tetragonal Ba2Ti5O9 (P4/mmm, tetragonal); r2SCAN+SOC; density of states within about 0.4 eV of the Fermi level 0.342 states/eV per atom
Nb2C (Pnma), Ta substituting for Nb (site 2 of 2), 1 in 16; DFT (r2SCAN); density of states within about 0.4 eV of the Fermi level 0.363 states/eV per atom
EuPt4In (F-43m), La substituting for Eu, 1 in 4; DFT-PBEsol; density of states within about 0.4 eV of the Fermi level 1.213 states/eV per atom; spin polarisation near the Fermi level 67.45 %; net spin moment of the cell 19.81 μB; largest spin moment on one atom 6.613 μB
trigonal HfPd3Al2 (P-3m1, trigonal), Au replacing Pd (next to 7 Al, 1 Hf and 6 Pd), 1 in 18; hybrid DFT (HSE06); density of states within about 0.4 eV of the Fermi level 0.357 states/eV per atom